alpha-AlF3 (R-3c), Se on F's site | DD-RSH-CAM | nearest-neighbour distance dNN of Se (neighbour: F), charge +5: 1.61 Å | magnitude of the Se displacement from its lattice site for defect charge +5: 0.92 Å | nearest-neighbour distance dNN of Se (neighbour: F), charge +4: 1.66 Å | magnitude of the Se displacement from its lattice site for defect charge +4: 1.49 Å | nearest-neighbour distance dNN of Se (neighbour: F), charge +3: 1.74 Å | magnitude of the Se displacement from its lattice site for defect charge +3: 1.50 Å